Computed values

With DFT-r2SCAN, we obtain for Zn2Ba (Imma) a permittivity at 633 nm (ε1) of -0.56 and a permittivity at 633 nm (ε2) of 17.
Calculations on Al3Cu5 (Cmmm) with DFT-r2SCAN yield a permittivity at 633 nm (ε1) of 3.6 and a permittivity at 633 nm (ε2) of 25.
With DFT-r2SCAN, we obtain for Sc5MgCo4 (P4/mmm) a permittivity at 633 nm (ε1) of 5.2 and a permittivity at 633 nm (ε2) of 15.
With r2SCAN+rVV10, we obtain for Y2TeSe (R3m) a permittivity at 633 nm (ε1) of -6.7 and a permittivity at 633 nm (ε2) of 9.0.